compound, theory, remark, adsorption energy referenced to the isolated gas-phase atom (negative if bound) [eV]
one adsorbed Zn atom on an Ru(0001) substrate, RPBE, the same calculation in r2SCAN+rVV10 missed its lab check on metal adatoms, -1.230